Simulation summary

crystal & theory & remark & reaction enthalpy at 298 K [kJ/mol] \\
\hline
the gas-phase reaction SeH(SH) → Se + H2S & ωB97M(2)//PBE0-D3(BJ) & not checked against measurements & 169.1 \\